Computed values

At the rev-vdW-DF2 level, N in place of one Rh atom in the top plane of the Rh(100) surface (N relaxes off the site) (remark: this method missed its lab check on pure metals) shows a formation energy of substitutional N at the Rh site relative to NH3(g) − 3/2 H2(g) and Rh(s) of 0.93 eV and a ΔE_seg (this site minus the equivalent site at 3.7 Å depth) of -2.66 eV. According to LC-ωPBE-D3(BJ)/SMD//B3LYP-D4 with no outer waters and a literature proton hydration energy, the loss of H⁺ from [Ca(H2PO4)(H2O)7]⁺ to give [Ca(HPO4)(H2O)7] in water (ligand, in any protonation state: phosphate) (remark: the same calculation in ωB97M-V/SMD missed its lab check; the method's mean absolute error on like measurements is 4.1 log units) has an ionisation constant pKa at 25 °C of 7.5. At the ωB97M-V//ωB97X-D3(BJ) level, the gas-phase dissociation WCl5(NHMe)⁻ → WCl5⁻ + NHMe (remark: not checked against measurements; far from the other functionals) shows a 0 K dissociation energy of 2.41 eV. At the r2SCAN + transition-state theory with a kT/h prefactor level, an O-vacancy defect near the Hf0.5Zr0.5O2(100) (orthorhombic)/Al2O3 (amorphous) interface (0.0 Å into the amorphous Al2O3 from interface 1, total charge +1, reaction: H in the O vacancy → the vacancy + H on a nearby anion) (remark: one path at one site in one model; not checked against measurements) shows a common logarithm of the forward rate coefficient in s⁻¹, with zero-point correction, at 125 °C of -20.3 and a common logarithm of the forward rate coefficient in s⁻¹, with zero-point correction, at 400 °C of -6.5. According to r2SCAN on r2SCAN+rVV10 geometries, a Mg atom (bonded to 4 C, and to 3 Ir of the surface) of intact adsorbed MgCp2 on adsorbate-free Ir (111) facet (areal coverage of 0.98 per square nanometer) (remark: partly dissociated, with a bond stretched by over 18%) has a ground-state q_Bader(Mg) of 1.61 e, an atoms-in-molecules (AIM) charge on Mg with the core vacancy present and its charge counted of 1.65 e and a number of electrons gained by the adsorbate on core-hole formation from Bader analysis, which overestimates the charge transfer of 0.94. According to HISS, F on O's site in amorphous In-Ga oxide (In:Ga = 1:1) (at an O site originally bonded to Ga at 1.83 Å, In at 2.09 Å, In at 2.10 Å) (remark: a learned potential made the glass; not checked against measurements; one site in one model) has an O-vacancy filling reaction energy vs. ½F2 (q_empty = 0, q_filled = +1, E_F at CBM, favorable below zero) of -4.57 eV and an O-vacancy filling reaction energy vs. ½F2 (q_empty = +2, q_filled = +1, E_F at CBM, favorable below zero) of -4.62 eV. At the ωB97X-D3(BJ) level, gaseous Zr(vinyl)4 (name: tetravinylzirconium) shows a Zr–C distance (center to ligand) of 2.193 Å, a minimum bond angle θ(C–Zr–C) of 107 deg and a largest ∠C–Zr–C of 111 deg. According to DD-PBE0, interstitial hydrogen in amorphous gallium zinc oxide (Ga:Zn = 1:1) (independent structural model 1 with 162 atoms) (remark: a learned potential made the glass; not checked against measurements) has a depth of the (+1/-1) level below the conduction band edge with each charge state at its most stable site and only the hydride counted at -1 of 0.41 eV and a +1/-1 transition level depth below the conduction band edge, from the global-minimum site of each charge state of 0.41 eV.